DFT results

A Br-for-O substitution (next to 2 Ba and 4 Sr) in cubic ordered Ba0.25Sr0.75O in Pm-3m (substitution level 1/16) was studied in HSE06 hybrid DFT (remark: doubtful), where its net magnetic moment of the simulation cell (spin only) equals 0.000 μ_B and its maximum site-projected spin moment equals 0.000 μ_B.
The (001) facet of orthorhombic Sc6Ru5Ag in Immm (20.2 Å thick film) was studied in DFT (PBEsol), where its work function equals 4.09 eV.
A neutral vacant B site in tetragonal BaRu2BP in I4mm (calculated in a cell of 25 atoms) was studied in DFT (PBEsol), where its average DOS within approximately ±0.4 eV of the Fermi level equals 0.563 states/eV per atom.
An In-for-Au substitution in monoclinic CaAuZn3 in C2/c (substitution level 1/6) was studied in r2SCAN meta-GGA, where its cell parameter a equals 5.913 angstrom, its b-axis lattice constant equals 11.24 angstrom, its lattice parameter c equals 5.860 angstrom, its average bond length at the dopant site (5 nearest neighbors) equals 2.686 angstrom and its volumetric strain based on volume per atom equals 1.419 %.